DFT results

According to PBE0-D3(BJ)/SMD//B3LYP-D4 with no outer waters, the aqueous conversion of [Ce(NH3)(OH)(H2O)6]²⁺ (distorted square antiprismatic, doublet) to [Ce(NH3)(OH)(H2O)4]²⁺ (octahedral, doublet) (balanced by liquid water) (remark: not checked against measurements) has a change in standard Gibbs free energy at 25 °C of -2.7 kJ/mol.
At the ωB97M-V/SMD//B3LYP-D4 with no outer waters level, the aqueous ligand substitution [MoO3(OH)]⁻ + C2H4O2 → [MoO3(C2H3O2)]⁻ + H2O (ligand, in any protonation state: acetate) (remark: not checked against measurements, and ωB97M-V/SMD's mean absolute error on binding constants is 8.1 log units) shows a base-10 logarithm of the equilibrium constant at 25 °C of -1.7 and a Δ_rG° at 25 °C of 9.9 kJ/mol.
According to PBEsol + Boltzmann transport with a constant relaxation time, LaIr3 [R-3m] (r2SCAN structure) (remark: the same calculation in r2SCAN missed its lab check on Hall coefficients for a constant mean free path) has an ordinary R_H (B ∥ a, B → 0, 295 K) of 2.47 ×10⁻¹⁰ m³/C, a 295 K low-field ordinary Hall coefficient (B along c, electrons negative, holes positive) of 3.40 ×10⁻¹⁰ m³/C and a directionally averaged low-field Hall coefficient R_0 at T = 295 K of 2.78 ×10⁻¹⁰ m³/C.
At the B2GP-PLYP-D3(BJ)//ωB97X-D3(BJ) level, the gas-phase ion-pair formation e⁻ + TaCl4(OMe) → TaCl3(OMe)⁺ + Cl⁻ + e⁻ (remark: not checked against measurements) shows a minimum energy thermochemically required for the reaction at 0 K of 6.78 eV.
At the r2SCAN level, an In dangling bond with two P and one O back bonds near the interface between Al2O3 and In-terminated InP(001) (0.4 Å into the InP from interface 2, the lower cation-terminated (001) face of InP against Al2O3, total charge 0, reaction: In• + H2O → In-OH + H) (remark: one path at one site in one model; the released atom ends up bonded, not free; not checked against measurements) shows an E_TS relative to neutral DB + H2O(g) of 0.73 eV.
According to r2SCAN+rVV10, the reaction O-[C4H12NSi]* + Zr(NMe2)4 → O-Zr(NMe2)3* + [C4H12NSi]NMe2* (Zr(NMe2)4 = tetrakis(dimethylamido)zirconium) at a full inhibitor layer of bis(dimethylamino)dimethylsilane (bound by SiMe2(NMe2)2 + H* → SiC4H12N* + C2H7N; 2.3 per nm²), less one molecule per cell, on hydroxylated m-ZrO2(-111) with 4.5 × 10¹⁴ bridging OH/cm² (1.33 nm² cell) (remark: an unconfirmed saddle) has a net Bader charge of the reacting O atom at the TS of -1.34 e, a net Bader charge of the reacting Si atom at the TS of 2.94 e, a net Bader charge of the reacting Zr atom at the TS of 2.43 e and a net Bader charge of the reacting N atom at the TS of -1.42 e.
At the B3LYP-D4/C-PCM level, the first intermediate in the aqueous cleavage of the Si-Si bond of Si(SiH3)2(OH)-SiH3 (a cluster model of silicon) by HF2⁻ (3 further explicit waters, etchant at 1 mol/L, associative path; at this point: adduct) shows a Si–Si_LG distance (LG: leaving group) of 2.339 angstrom, a new Si–F bond length of 2.145 angstrom and an angle between the newly bound group and the leaving group at the reaction center of 80 deg.
According to LAK on r2SCAN geometries, an O atom (bonded to 2 In and 1 Ga; 2.80 Å from the defect) at interstitial H (charge +1; as a hydroxyl; nearest metals Zn at 2.4 Å, Zn at 2.5 Å, Zn at 2.6 Å, In at 2.8 Å and In at 3.6 Å) in a-InGaZnO (In:Ga:Zn = 4:2:3) (remark: such values missed their lab check; a learned potential made the glass; includes a lasting rearrangement of the glass) has a ¹⁷O NMR quadrupolar coupling parameter C_Q of 5.26 MHz.
According to rev-vdW-DF2//r2SCAN+rVV10, the reaction Hf(NMe2)4 → C8H23HfN4* + H* (by C-H scission; Hf(NMe2)4 = tetrakis(dimethylamido)hafnium) at a full inhibitor layer of 3-hexyne (bound by hexyne → C6H9* + ½ H2; 3.2 per nm²), less one molecule per cell, on bare ruthenium(0001) (1.57 nm² cell) (remark: not checked against measurements) has an E_TS relative to the separated reactants of 0.47 eV, an activation energy from the adsorbed state of 1.04 eV, a change in transition-state energy on inhibition, inhibited minus uninhibited, most favourable site on each surface of 3.30 eV and an energy change of reaction from isolated reactants to adsorbed products of 0.00 eV.
At the rev-vdW-DF2 level, CH3NHC on Ir(111) (remark: this method missed its lab check) shows a formation energy (gas-phase references: CH4, NH3, H2) of 1.15 eV.
According to r2SCAN+rVV10, tricarbonyl(trimethylenemethane)ruthenium adsorbed on a full inhibitor layer of CF3COOH (bound by CF3COOH → C2O2F3* + ½ H2; 5.6 per nm²) on clean (100)-oriented TiN surface (1.78 nm² cell) (remark: its electronic state is in doubt) has a nearest-neighbor distance from the molecule's C to inhibitor F of 3.09 angstrom, a h(Ru) of the precursor above the uppermost heavy atom of the unperturbed layer of 4.5 angstrom and a Bader net charge of the adsorbate of 0.02 e.
At the CCSD(T)//ωB97X-D3(BJ) level, the electron-induced loss of a singly charged bromine cation from gas-phase SiF2BrI leaving neutral SiF2I and 2 free electrons (remark: not checked against measurements) shows a minimum energy thermochemically required for the reaction at 0 K of 15.68 eV.
According to HSE06 ΔSCF, an O atom (bonded to 2 Si at 1.61 to 1.62 Å with an angle of 125°; 2.3 Å into the amorphous SiO2 from the SiO2/HfO2 interface nearest the channel's upper face) in a stack of La-doped HfO2/SiO2 on Si(001) (remark: atoms' shifts narrowly missed their lab check; one small model of the interface) has an O 1s photoelectron peak shift in binding energy, zeroed at the mean line within the amorphous SiO2 film on the channel's upper side of -0.11 eV.
At the PBE0-D3(BJ)/SMD//B3LYP-D4 with no outer waters level, the aqueous ligand substitution [MoO2F3(H2O)]⁻ + HF → [MoOF4(OH)]⁻ + H2O (remark: not checked against measurements, and ωB97M-V/SMD's mean absolute error on binding constants is 8.1 log units) shows a base-10 logarithm of the equilibrium constant at 25 °C of -3.6.
According to scalar-relativistic MP2, the vanadium–tantalum neutral-atom pair in isolation (lowest electronic state found, spin-unrestricted) (remark: less sure, as one determinant describes the pair poorly; unlike r2SCAN's) has a number of spin-up minus spin-down electrons with the atoms 1.5 Å apart of 0.00, a number of spin-up minus spin-down electrons with the atoms 1.8 Å apart of 2 and a number of spin-up minus spin-down electrons with the atoms 2 Å apart of 2.
At the HSE06 ΔSCF on r2SCAN geometries level, the H-Si pair (H_i–Si_B) in c-boron nitride (charge 0, atom: B with 4 N at 1.57 to 1.60 Å, 1.6 Å from the defect) (remark: such values missed their lab check, which had only other elements) shows a B 1s core-level binding energy shift from the defect-free crystal of 0.29 eV.